First-principles data

PBE0-D3(BJ) predicts that the gas-phase reaction LuEt3 → LuEt2 + Et has a length of the Lu-C bond to the dissociating ligand before dissociation of 2.279 Å, a total Wiberg-Mayer bond order to the leaving ligand of 0.75, a relaxed bond force constant k_relaxed for the bond that dissociates of 164 N/m, a q_Bader(leaving ligand) in the reactant of -0.64 e and an electronic bond dissociation energy without fragment relaxation of 303 kJ mol⁻¹.